Simulation summary

BLYP predicts that the Nb-Mo-Ru-Ag compound Nb2MoRu4Ag [P4/mmm, #123] has an average DOS within approximately ±0.4 eV of the Fermi level of 0.855 states/eV per atom.

DFT (r2SCAN) gives the Pd-Au compound PdAu [Fd-3m, #227] (2 + 2 superlattice) an average DOS within approximately ±0.4 eV of the Fermi level of 0.645 states/eV per atom.

hybrid DFT (HSE06) gives the In-Sn-Cu compound InSnCu2 [P-6m2, #187] (1 + 1 superlattice) an average DOS within approximately ±0.4 eV of the Fermi level of 0.295 states/eV per atom.

DFT (LDA) predicts that the Ca-Cu-Au-Sn compound CaCuAuSn2 [P2/m, #10] (1 + 1 superlattice) has an average DOS within approximately ±0.4 eV of the Fermi level of 0.383 states/eV per atom.

optB86b-vdW predicts that the chromium manganese phosphide CrMnP2 [Pmn21, #31] has an average DOS within approximately ±0.4 eV of the Fermi level of 0.918 states/eV per atom, a DOS spin polarization near E_F of 6.77 % and a maximum local spin moment of 0.720 μ_B.

MS-PBEl gives the Ba-Ag-Au-In compound Ba2AgAuIn [Pmmm, #47] (1 + 1 superlattice) an average DOS within approximately ±0.4 eV of the Fermi level of 0.607 states/eV per atom.

DFT-PBEsol gives LuScMn2Ru2Si4 [C222] an average DOS within approximately ±0.4 eV of the Fermi level of 0.524 states/eV per atom, a DOS spin polarization near E_F of -16.32 % and a maximum local spin moment of 2.438 μ_B.

r2SCAN+rVV10 gives tetragonal GeAs an average DOS within approximately ±0.4 eV of the Fermi level of 0.237 states/eV per atom.